Computed values

| compound | symmetry | functional | static dielectric constant |
|---|---|---|---|
| triclinic ordered Sn0.25Ge0.75S2 | P1 | r2SCAN | 8.5 |